rock salt gallium telluride, Vac_{Te}^0, calculated in a cell of 32 atoms | DFT-PBEsol | average outward breathing displacement of the defect's nearest neighbours: 0.092 Å | maximum atomic displacement in the host lattice: 0.092 Å
wurtzite aluminum nitride in P63mc, no. 186, C_{N}, 1 out of 18 | rSCAN (remark: doubtful: it includes the strain energy of another functional's geometry) | substitution energy E_sub: 5.13 eV
V2TaMoC4 in C2/m, no. 12, Mo_{V}^0, calculated in a cell of 32 atoms | DFT-PBEsol | density of states N(E) averaged over approximately E_F ± 0.4 eV: 0.456 states/eV per atom
InGaAl2N4 in Cm, no. 8 | DFT-PBEsol | formation energy per atom: -0.84 eV per atom
GeHf5N8 in Pm, no. 6, C_{N} (site 4 of 8), 6.25% C doping | HSE06@PBE | computed widest gap in the density of states around E_F: 2.343 eV | computed E_LUMO − E_HOMO: 2.343 eV | total spin magnetic moment of the cell: 1 μB | largest atomic spin magnetic moment: 0.239 μB
ordered ThAs0.25P0.75 in Im-3m, no. 229 | DFT-PBEsol | bulk modulus: 113 GPa
(110) body-centered tetragonal tin surface in I4/mmm, no. 139, t_film = 5.0 Å | DFT (LDA) (remark: doubtful) | specific surface energy: 0.38 J m⁻² [observed: Sn (I41/amd): mean surface energy = 0.68 J/m² (solid at melting point)]
Ti, (0001) film, about 12 Å thick, with Ta for the outermost Ti | vdW-DF-cx | work function φ: 5.08 eV
Li4C2PN3 in Amm2, (110) surface, 6.0 Å film | DFT-PBEsol | specific surface energy: 0.16 J m⁻²
LiSr2Ca2GaAs4 in Cm | DFT (r2SCAN) (remark: doubtful: it includes the strain energy of another functional's geometry) | formation energy per atom: -1.16 eV per atom
Zr8S12TeSe3, freestanding sheet | DFT-PBE | EA: 5.22 eV
B20 manganese monosilicide in P213, no. 198, Vac_{Si}^0, calculated in a cell of 32 atoms | DFT (r2SCAN) | average outward breathing displacement of the defect's nearest neighbours: -0.021 Å | maximum atomic displacement in the host lattice: 0.054 Å